{"formula": "Fe3Al", "sg": "Fm-3m, no. 225", "case": "j: 0.3, double counting: fixed, bands: r2scan, kelvin: 300", "xc": "r²SCAN+DMFT at 300 K with J = 0.3 eV and a fixed double counting, paramagnetic, with an assumed rate for phonons", "paramagnetic-state electrical resistivity at 300 K from dynamical mean-field theory [μΩ cm]": 103}
{"formula": "Sr2MnRuO6", "sg": "I4/m", "case": "double counting: following, bands: pbesol, kelvin: 300", "xc": "PBEsol+DMFT at 300 K, paramagnetic, with an assumed rate for phonons", "paramagnetic-state electrical resistivity at 300 K from dynamical mean-field theory [μΩ cm]": 2289}